Simulation summary

With DFT (r2SCAN), we obtain for the (331) surface of antifluorite Li2Se [Fm-3m] (ending in Li over Se) a surface energy of 0.45 J/m^2.